Computed values

r2SCAN predicts that Cu2SiSSe2 (No. 36) has a mean electron mass of 0.18 m_e.